{"formula": "hexagonal InSc₂Se", "sg": "No. 194", "xc": "r²SCAN+rVV10", "modulus of elasticity in shear [GPa]": 44, "Young's modulus (Y) [GPa]": 111}
{"formula": "BiGa2S4", "sg": "P4/nnc", "xc": "r²SCAN+rVV10", "modulus of elasticity in shear [GPa]": 22, "Young's modulus (Y) [GPa]": 53}
{"formula": "η-Fe₃Nb₃N", "xc": "r2SCAN", "modulus of elasticity in shear [GPa]": 117, "Young's modulus (Y) [GPa]": 297}
{"formula": "orthorhombic Cu₃Pd₂Pr", "sg": "No. 44", "xc": "r2SCAN", "modulus of elasticity in shear [GPa]": 36, "Young's modulus (Y) [GPa]": 97}
{"formula": "Li6Mn15O32", "sg": "P-1", "xc": "r²SCAN+U", "modulus of elasticity in shear [GPa]": 63, "Young's modulus (Y) [GPa]": 161}
{"formula": "monoclinic Zn₂Pd₈Sb", "sg": "No. 12", "xc": "r2SCAN", "modulus of elasticity in shear [GPa]": 42, "Young's modulus (Y) [GPa]": 115}
{"formula": "TmRuZn", "sg": "Pnma", "xc": "r2SCAN", "modulus of elasticity in shear [GPa]": 33, "Young's modulus (Y) [GPa]": 91}
{"formula": "cubic Ni₁₆Sc₆Si₇", "sg": "No. 225", "xc": "r2SCAN", "modulus of elasticity in shear [GPa]": 92, "Young's modulus (Y) [GPa]": 235}
{"formula": "orthorhombic InAg₆Sb", "sg": "No. 25", "xc": "r2SCAN", "modulus of elasticity in shear [GPa]": 25, "Young's modulus (Y) [GPa]": 69}
{"formula": "tetragonal Ga₂Gd₃", "sg": "No. 127", "xc": "r2SCAN", "modulus of elasticity in shear [GPa]": 35, "Young's modulus (Y) [GPa]": 87}
{"formula": "trigonal Ru₂Sr₄O₉", "sg": "No. 150", "xc": "r2SCAN", "modulus of elasticity in shear [GPa]": 48, "Young's modulus (Y) [GPa]": 123}
{"formula": "CsCl-type ZnLa", "xc": "r²SCAN+rVV10", "modulus of elasticity in shear [GPa]": 28, "Young's modulus (Y) [GPa]": 71}
{"formula": "rhombohedral Zr₈C₄N₃", "sg": "No. 166", "xc": "r2SCAN", "modulus of elasticity in shear [GPa]": 153, "Young's modulus (Y) [GPa]": 372}
{"formula": "Ag3Au3In", "sg": "P63/m", "xc": "r2SCAN", "modulus of elasticity in shear [GPa]": 27, "Young's modulus (Y) [GPa]": 75}
{"formula": "monoclinic W₂AgTmO₈", "sg": "No. 13", "xc": "r2SCAN", "modulus of elasticity in shear [GPa]": 38, "Young's modulus (Y) [GPa]": 102}
{"formula": "CaMnTi2O6", "sg": "R3", "xc": "r²SCAN+U", "modulus of elasticity in shear [GPa]": 68, "Young's modulus (Y) [GPa]": 179}
{"formula": "C15 Ni₂La", "xc": "r2SCAN", "modulus of elasticity in shear [GPa]": 31, "Young's modulus (Y) [GPa]": 85}
{"formula": "ZrCuGeAs", "sg": "P4/nmm", "xc": "r2SCAN", "modulus of elasticity in shear [GPa]": 77, "Young's modulus (Y) [GPa]": 191}
{"formula": "SrLaCuSe3", "sg": "Pnma", "xc": "r2SCAN", "modulus of elasticity in shear [GPa]": 30, "Young's modulus (Y) [GPa]": 75}
{"formula": "V3Ni", "sg": "Pm-3n", "xc": "r2SCAN", "modulus of elasticity in shear [GPa]": 105, "Young's modulus (Y) [GPa]": 268}
{"formula": "orthorhombic Ir₃TaMg₂", "sg": "No. 65", "xc": "r2SCAN", "modulus of elasticity in shear [GPa]": 98, "Young's modulus (Y) [GPa]": 252}
{"formula": "monoclinic Ga₂O₃", "sg": "No. 9", "xc": "r²SCAN+rVV10", "modulus of elasticity in shear [GPa]": 26, "Young's modulus (Y) [GPa]": 67, "measured": "Ga2O3 (β, C2/m): shear modulus 88 GPa (single crystal), Young's modulus 228 GPa (298 K, Voigt average of measured single-crystal stiffnesses)"}
{"formula": "cubic Ni₇VSi₁₆", "sg": "No. 225", "xc": "r2SCAN", "modulus of elasticity in shear [GPa]": 60, "Young's modulus (Y) [GPa]": 159}
{"formula": "triclinic Mn₅Si₄O₁₄", "sg": "No. 2", "xc": "r²SCAN+U", "modulus of elasticity in shear [GPa]": 41, "Young's modulus (Y) [GPa]": 102}